Simulation summary

* gaseous SbH2(OSiMe3)⁻, doublet, anion of: dihydrido(trimethylsiloxo)antimony: ωB97X-D3(BJ) net Hirshfeld charge on the Sb atom -0.08 e, lowest net charge from Hirshfeld population analysis on any single-atom H ligand of the central Sb -0.17 e, maximum Hirshfeld charge among terminal H ligands on the Sb center -0.09 e, sum of Hirshfeld atomic charges over the OSi(CH3)3 ligand -0.66 e, integrated spin density on the Sb atom (Hirshfeld partitioning) 0.76, minimum Hirshfeld spin population on a terminal H atom bonded to the central Sb 0.01